First-principles data

Task: estimate the B3LYP-D4/C-PCM with 12 explicit outer waters result for the [CoCl(H$_2$O)$_5$]⁺ cation in water (octahedral, spin multiplicity 4).
Answer: mean length of the Co–Cl bonds 2.493 angstrom, mean Co–O(aqua) distance 2.145 angstrom, count of donated hydrogen bonds to outer-sphere water 10 and H-bond count with outer waters (solute as acceptor) 7